Computed values

spin-polarized r²SCAN+rVV10 on geometries relaxed without spin run on ferroelectric orthorhombic (Pca2_1) ZrO2 (001) film sandwiched between short-circuited VO2-terminated SrVO3(001) electrodes, 8 cation planes thick, cubic perovskite SrVO3 strained to fit the film, abrupt single-domain model, polarization counted from cubic fluorite (remark: the same calculation in HSE06 missed its lab check; the electrode is strained by up to 6.3%; an electrode reconstructed; sensitive to spin) finished: hole barrier (interface that the polarization points toward) = 1.26 eV
DFT (PBEsol) run on ScAl in No. 221, atomic site-swapping disorder, long-range order parameter 0.00, where 1 is ordered and 0 random, begun with parallel moments (remark: the lattice partly rebuilt itself on relaxing; a cell changed shape, which a film might not allow; relaxed without spin) finished: density of states at the Fermi level = 0.90 states/(eV atom), energy above the perfect crystal = 0.205 eV/atom
HSE06 hybrid DFT run on monoclinic hafnium oxide, copper in an interstitial position next to scandium substituting for hafnium, charge +1, spin 1/2, about C1 symmetry, nucleus: Sc with 7 O at 2.05 to 2.33 Å and 1 Cu at 2.51 Å, part of the defect, 2.51 Å from the atom with the most spin (remark: transition-metal guests' couplings missed their lab check) finished: principal ⁴⁵Sc hyperfine value (smallest in size) = -4.36 MHz, principal ⁴⁵Sc hyperfine value (middle in size) = -5.24 MHz, principal ⁴⁵Sc hyperfine value (largest in size) = -5.46 MHz, core-polarization part of the isotropic ⁴⁵Sc hyperfine coupling = 0.52 MHz
DFT-LDA run on (Lu, F) co-doped rutile TiO2 with 1 Lu replacing Ti and 1 F replacing O in 16 formula units, lowest arrangement found, stress-free, space group Cm, the ideal rutile cell's axes a ≤ b, single domain at 0 K and fixed strain (remark: the same calculation in r2SCAN+rVV10 missed its lab check; the rutile cell can't hold a distortion that may lower it; functionals disagree over twofold along one direction; the cell is polar, so this may be a frozen ferroelectric's response; undoped rutile TiO2 comes out much too soft) finished: mean static permittivity = 410, static permittivity along a = 323, static permittivity along b = 323, static permittivity along c = 580
harmonic transition-state theory on RPBE//rev-vdW-DF2 run on Si3H8* → SiH3SiHSiH3* + H* on Br-precovered, Si-terminated NbSi2(10-12) (6.5 Br/nm²), 1.53 nm² cell (remark: the surface itself rearranges; the layer rearranges into a higher form than its reference, and a lower one may exist; the barrier may be far too high, as the top wasn't joined to the reactant; getting through the layer probably has a higher barrier; no saddle, as the path falls straight to the products) finished: log10 of the reaction probability per collision from the gas (300 °C, if the layer doesn't block it) = -25.6
rev-vdW-DF2 run on SiCHCH2(ads) → CH2CH(ads) + Si(ads) on Al/Cu-terminated θ-CuAl2(101) (remark: this method missed its lab check) finished: activation barrier from the adsorbed reactant = 0.80 eV
RPBE ΔSCF on r²SCAN+rVV10 geometries run on Mo(110) slab with a p(2×1) array of O adatoms in threefold-coordinated hollows (½ monolayer), C atom (in C12H10Co2O6; bonded to O, C and 2 Co) of reacted dicobalt hexacarbonyl tert-butylacetylene (rearranged), coverage 0.55 per nm² (remark: not checked against measurements; other products may be lower) finished: core-level C 1s binding-energy shift (relative to C bonded to O and Co in gaseous CCTBA, a mean over 6 such atoms, after adding the adsorbate-free surface's work function) = -2.71 eV
rev-vdW-DF2 run on Mn in place of one Cu atom 3.6 Å below the Cu(100) surface (remark: this method missed its lab check on pure metals) finished: substitution energy (Mn taken from a free Mn atom, Cu returned to solid Cu) = -3.42 eV, segregation energy (from the like site 5.4 Å deep, negative if this site is favored) = 0.03 eV
LAK on r²SCAN geometries run on amorphous InGaZnO4 quenched at 270 K/ps, O atom (bonded to 1 In, 1 Ga and 1 Zn; 3.95 Å from the defect) at an O vacancy (charge +2; the missing O was bonded to 1 In, 1 Ga and 1 Zn; nearest metals Zn at 1.9 Å, In at 2.2 Å, Zn at 2.5 Å, Ga at 3.1 Å and Zn at 3.4 Å) (remark: such values missed their lab check; a learned potential made the glass; includes a lasting rearrangement of the glass) finished: quadrupole coupling C_Q of ¹⁷O = 4.71 MHz
DFT (PBEsol) run on m-phase HfO2 (P21/c) containing aluminum at 6.25% and niobium at 6.25% of all cations, clamped to the polar phase's (001) plane at 0% biaxial strain, in its own lowest orientation, one quasi-random Hf28Al2Nb2O64 cell (remark: not checked against measurements) finished: computed band gap (counting any defect levels) = 3.14 eV
HSE06 hybrid DFT run on C dangling bond (backed by three C, a C on a Si site of the top layer) with added O near the interface of SiO2 on the polar faces of 4H-SiC (model 4), 1.1 Å into the 4H-SiC from interface 1, the Si face, (0001), of 4H-SiC against SiO2 (remark: one site in one model; shallow levels aren't counted; a lower structure may be missing; the passivant also bonds to other atoms; the defect moves or rebonds away from this site; its depth differs with its charge) finished: stable charge with the Fermi level at the VBM of 4H-SiC = 1 e, stable charge with the Fermi level at the CBM of 4H-SiC = -1 e
r²SCAN+rVV10 run on polar orthorhombic (Pca21) Hf0.5Zr0.5O2 with Be on 3.12% of the cation sites and compensating vacancies on 1.56% of the O sites, clamped to the polar phase's (111) plane at -2% biaxial strain, in its own lowest orientation, one quasi-random Zr16Hf15BeO63 cell finished: volume per cation site = 32.79 Å³, mean in-plane stress (positive if tensile) = -6.6 GPa
DFT (PBEsol) run on H diffusion along the Σ9 (114)[1-10] symmetric tilt grain boundary in fcc Ir (remark: the same calculation in r2SCAN missed its lab check) finished: migration barrier of the interstitial H (along [1-10]) = 0.14 eV, migration barrier of the interstitial H (along [22-1]) = 1.17 eV
r²SCAN+rVV10 run on unsupported (0001) nanosheet of 7 cation layers taken from the wurtzite polymorph of AlN (P6_3mc), 2×2 cell, with 3 × (OH⁻ added on the positive face and H⁺ added on the negative face), doped with 1 Lu for Al per 33 Å² cell, dopants in the outermost cation layer at the polarization's negative face (remark: not checked against measurements; sensitive to the arrangement of H) finished: change on doping in the vacuum-level step (polarization's positive face minus polarization's negative face) = -0.32 eV
r²SCAN+rVV10 on r²SCAN geometries run on amorphous HfAl2O5 with one added K atom, charge +1, Fermi level at mid-gap, mean over cells' lowest sites (remark: not checked against measurements; a learned potential made the glass; the glass settled further in some cells) finished: solution energy (against bulk K) = -1.58 eV, solution energy (against a free K atom) = -2.50 eV
r²SCAN+rVV10 run on wurtzite ZnO with Na on 8.33% of the cation sites and compensating vacancies on 4.17% of the O sites, stress-free, one quasi-random Zn44Na4O46 cell finished: mean Bader charge of Zn = 1.27 e, mean Bader charge of Na = 0.86 e, mean Bader charge of O = -1.29 e